mBJ run on trigonal Al4AsSb3 in P3m1, #156, -1.5% [0001] uniaxial strain finished: calculated energy gap = 0.89 eV